formula  functional  remark  computed dielectric film band gap (Eg) [eV]
GaN/Sn₀.₇Si₀.₃O₂ interface  dielectric-dependent PBE0  a learned potential made the glass  4.400
GaN/La₀.₈Mg₀.₂O₁.₄ interface  dielectric-dependent PBE0  a learned potential made the glass  5.192
4H-SiC/In₀.₇Ti₀.₃O₁.₂N₀.₃ interface  dielectric-dependent PBE0  a learned potential made the glass  2.748
SiGe₃/ZrO₁.₇₁N₀.₁₉ interface  dielectric-dependent PBE0  a learned potential made the glass; this method failed its lab check  4.738
GaN/Ga₀.₈La₀.₂O₀.₉₁N₀.₃₉ interface  dielectric-dependent PBE0  a learned potential made the glass  3.602
Si/Er₀.₆Si₀.₄O₁.₇ interface  dielectric-dependent PBE0  a learned potential made the glass; this method failed its lab check; 4f levels left out  6.850
4H-SiC/Ca₀.₉Ti₀.₁O₁.₁ interface  dielectric-dependent PBE0  a learned potential made the glass  5.140
4H-SiC/Si₀.₈Zr₀.₂O₂ interface  dielectric-dependent PBE0  a learned potential made the glass  8.981